Calculated properties

At the evGW0@r²SCAN level, triclinic BaAg2GeSSe3 (P1) (uniaxially strained by +1% along [100]) shows a calculated smallest valence-to-conduction band gap at the same k-point of 1.669 eV.
At the r²SCAN+D3(BJ)+SOC level, trigonal K3H2F (P-3m1) (remark: doubtful) shows a m_h* (harmonic average over directions) of 2.513 m_0.
According to BEEF-vdW, tetragonal thallium oxide (TlO) (I4/mmm) has a volume of 22.0 Å3/atom.
According to DD-r²SCANH, trigonal barium titanium niobium oxide (BaTiNb2O8) (P-3m1) (uniaxially strained by +1.5% along [11-20]) has a calculated smallest valence-to-conduction band gap at the same k-point of 5.674 eV.
At the rVV10 level, triclinic CuAgAl2C2O2Cl8 (P1) (uniaxially strained by -0.75% along [010]) (remark: without LO-TO splitting) shows a highest optical phonon frequency at Γ of 2111 1/cm.
At the HSE06+D3(BJ) level, Sc2Si4O11 (P-1) shows a lowest zone-centre optic mode frequency (negative when imaginary) of -137.6 1/cm.
At the r²SCAN level, rhombohedral magnesium cadmium zinc oxide (Mg2CdZn2O5) (R-3m) (uniaxially strained by -0.75% along [1-100]) shows a calculated energy gap of 2.07 eV.
At the HISS level, tetragonal SnGe3Si6 (I-4m2) shows a calculated energy gap of 1.06 eV.
At the HSE level, orthorhombic CdZnGeO4 (Pmc21) (remark: doubtful: it relaxed to a cell whose proportions differ from the given one's by over 8%) shows a volume of 12.7 Å3/atom.
According to PBEsol+D3(BJ), rhombohedral InAl4PAs4 (R3m) (uniaxially strained by -1.5% along [0001]) has a calculated energy gap of 0.87 eV.
According to GGA-PBEsol, cubic Sc-Rh-Ni-Li compound ScRhNiLi (F-43m) has an electronic DOS in a window of about ±0.2 eV centered on the Fermi energy of 0.353 states/eV per atom, an avg. Fermi velocity v_F of 6.485 10⁵ m/s, a G_H of 41.01 GPa, a Young's modulus E in the Hill approximation of 109.9 GPa, a c11 of 150.3 GPa and a c12 of 96.93 GPa.
At the GGA-PBEsol level, tetragonal SrNi2Si2N (I4/mmm) (uniaxially strained by +1% along [100]) shows a lowest zone-centre optic mode frequency (negative when imaginary) of 131.9 1/cm.
According to r²SCAN+D3(BJ)-ATM, In3Al4As7 (R3m) has an average electron effective mass of 0.09 m_0.
According to WC, KNa3Pt2H4 (P-4m2) has a volume of 18.3 Å3/atom.
According to GGA-PBEsol, tetragonal beryllium copper chloride (BeCu2Cl4) (I-42m) (under an applied pressure of 16 GPa) (remark: without LO-TO splitting) has a highest optical phonon frequency at Γ of 636 1/cm.
According to HISS, rhombohedral cobalt zirconium fluoride (CoZrF6) (R-3) (under an applied pressure of 3 GPa) has a maximum atom-resolved spin moment of 2.751 Bohr magnetons.